Simulation summary

SiO2(101) (α-cristobalite, 4.9 single silanols/nm²), band of the torsion of CH3 bonded to N (3 modes per cell) at the reacting site after the step O-H* + HfCp(NMe2)3 → O-Hf(C5H5)(NMe2)2* + HNMe2, simulation cell of 1.6 nm² by PBEsol (remark: not checked against measurements; the product may have lower forms; less sure, as it couples to atoms that were held; rough, from few k-points) -> infrared intensity per cell, sum of the two in-plane polarizations 130 km/mol
Ge(100)-(2×1), with one OH and one H on each dimer, and every OH on the same side of the row, band of the Ge-O stretch of O bonded to Ge and Si (mixed with the Si-O stretch of O bonded to Ge and Si; one mode per cell) at the reacting site after the step O-H* + SiMe3(NMe2) → O-SiMe3* + HNMe2, 1.3 nm² cell by r²SCAN+rVV10 (remark: not checked against measurements; this method's intensities are noisy on Si and Ge, and weak ones by twofold or more; the product may have lower forms) -> out-of-plane IR intensity per cell 2.0 km/mol
bare (0001)-oriented β-Si3N4 surface, band of the rock of CH3 bonded to N (mixed with the rock of CH3 bonded to C; twist of CH2 bonded to C and N; the highest in wavenumber of 3 such; one mode per cell) at the reacting site after the step Hf(NEtMe)4 → Hf(NEtMe)3* + NEtMe*, simulation cell of 1.5 nm² by r²SCAN+rVV10 (remark: not checked against measurements; the product may have lower forms) -> out-of-plane IR intensity per cell 4.2 km/mol
otherwise H-covered Si(001)-2×1, band of the antisymmetric stretch of H bonded to B and Si (mixed with the symmetric stretch of H bonded to B and Si; one mode per cell) at the reacting site after the step B2H6(g) → BH3* + BH3(g) (at the two atoms of one dimer (bare Si and bare Ge)), 2.4 nm² cell by r²SCAN+rVV10 (remark: not checked against measurements; this method's intensities are noisy on Si and Ge, and weak ones by twofold or more; the product may have lower forms) -> out-of-plane IR intensity per cell 4.2 km/mol
AlN(10-10), with one NH2 on each top Al and one H on each top N, band of the antisymmetric N-H stretch of weakly hydrogen-bonded NH2 bonded to Al (3 modes per cell) at the reacting site after the step N-H* + HfCl4 → N-HfCl3* + HCl, 0.9 nm² cell by PBEsol (remark: not checked against measurements; the product may have lower forms) -> out-of-plane IR intensity per cell 2.1 km/mol
F-covered amorphous HfO2 (6.7 F nm⁻²), band of the skeletal bend at Hf bonded to five F and O (mixed with the skeletal bend at Hf bonded to two F and four O; 2 modes per cell), simulation cell of 1.2 nm² by rev-vdW-DF2 (remark: not checked against measurements; one small patch, and a learned potential made the glass; less sure, as it couples to atoms that were held) -> out-of-plane IR intensity per cell 21 km/mol
clean Si0.5Ge0.5(001)-2×1, band of the bend of SiH bonded to two Cl and Si (the lower in wavenumber of 2 such; one mode per cell) at the reacting site after the step SiH2Cl2(g) → SiHCl2* + H* (at the two atoms of one dimer (bare Si and bare Si)), simulation cell of 2.5 nm² by rev-vdW-DF2 (remark: not checked against measurements; the product may have lower forms) -> out-of-plane IR intensity per cell 70 km/mol
4H-SiC(0001) surface with each topmost Si atom terminated by one H, band of the bend of SiH bonded to three C (6 modes per cell) at the reacting site after the step Si-H* + SiMe3(NMe2) → Si-SiMe3* + HNMe2, simulation cell of 1.0 nm² by PBEsol (remark: not checked against measurements; the product may have lower forms; less sure, as it couples to atoms that were held; rough, from few k-points) -> infrared intensity per cell, sum of the two in-plane polarizations 1600 km/mol